amorphous ternary oxide containing gallium and zinc in a mole ratio of 2 to 1, Ga atom (bonded to 4 O; 3.14 Å from the defect) at interstitial H (charge +1; as a hydroxyl; nearest metals Ga at 2.3 Å, Ga at 2.6 Å, Ga at 2.7 Å, Ga at 3.1 Å and Ga at 3.3 Å) | r²SCAN (remark: such values missed their lab check; a learned potential made the glass; includes a lasting rearrangement of the glass) | quadrupole coupling C_Q of ⁷¹Ga 16.8 MHz | field-gradient asymmetry η 0.82
acidic Zn–S hydrolysis (cluster: Zn(OH)(H2O)2-SH, model for: ZnS, etchant: aq. H3O⁺), extra explicit H2O: 3, etchant: 1 mol/L, reaction type: hydrolysis | ωB97M-V/SMD//B3LYP-D4 (remark: this method missed its lab check; includes the metal's uptake of water; the metal may hold too few waters) | Gibbs energy of the reactant complex relative to the separated reactants (25 °C) -42.5 kJ/mol | Gibbs energy of the transition state relative to the separated reactants (Zn-S breaks, 25 °C) 13.1 kJ/mol | Gibbs energy of the product complex relative to the separated reactants (25 °C) -8.1 kJ/mol
N in a subsurface interstitial site of stepped Mo(321), N coverage 5.4 atoms/nm² (3 per cell), most weakly bound atom at its most stable subsurface site within 2.15 Å of the surface, the rest staying adsorbed | rev-vdW-DF2 | vibrational frequency of N in the fixed host (lowest of three modes) 458 cm⁻¹ | vibrational frequency of N in the fixed host (middle of three modes) 475 cm⁻¹ | vibrational frequency of N in the fixed host (highest of three modes) 691 cm⁻¹
Ga dangling bond (backed by three N) after F addition, near the Si3N4/GaN(1-100) interface, depth in GaN = 0.6 Å, relative to interface 1 | HSE (remark: one site in one model; the passivant also bonds to other atoms) | net spin moment (charge state +1) 1 μB | length of the F atom's shortest bond, to Ga (charge state +1) 1.845 Å | intrinsic atomic orbital (IAO) charge of the F atom (charge state +1) -0.49 e | largest Hirshfeld spin of one atom, on N (charge state +1) 0.50 μB
amorphous InGaZnO4, O atom (bonded to 1 In, 1 Ga and 2 Zn; 3.64 Å from the defect) at an O vacancy (charge +2; the missing O was bonded to 1 In, 1 Ga and 2 Zn; nearest metals Zn at 1.9 Å, Ga at 2.0 Å, Zn at 2.4 Å, In at 2.5 Å and Ga at 3.2 Å) | r²SCAN (remark: such values missed their lab check; a learned potential made the glass) | quadrupole coupling C_Q of ¹⁷O 1.89 MHz | field-gradient asymmetry η 0.21
hydroxylated rutile SnO2(110), with 4.7 terminal OH and 4.7 bridging OH per nm², ordered monolayer of the silanetriol C12H28O3Si (O-H* + R-Si(OH)3 → O-Si(OH)2R* + H2O, R = dodecyl) | BEEF-vdW on rev-vdW-DF2 geometries (remark: this kind of calculation missed its lab check; sensitive to the slab's thickness; the silanes aren't cross-linked; at one density or more, includes a rearrangement of the surface) | packing density with the lowest energy per molecule (out of 3.11 and 4.66) 3.11 molecules/nm²
monoclinic ZrO2 [P21/c], Mn on Zr's site, charge +2, spin 1/2, about C1 symmetry, nucleus: Mn with 6 O at 1.84 to 2.00 Å, part of the defect and with the most spin | DD-PBE0 on HSE06 geometries (remark: the ground state is unsure; may be spin-contaminated) | net spin on the atom (in its Voronoi cell) 2.961 electrons
clean TiN(100) surface, C atom (bonded to H and 2 C, and to Ti of the surface) of intact adsorbed MgCp2, areal coverage of 0.86 per square nanometer | RPBE ΔSCF on r2SCAN+rVV10 geometries (remark: its lab check passed, but had no case like this; partly dissociated, with a bond stretched by over 18%) | core-level C 1s binding energy (from the Fermi level, calibrated to one measured line) 284.76 eV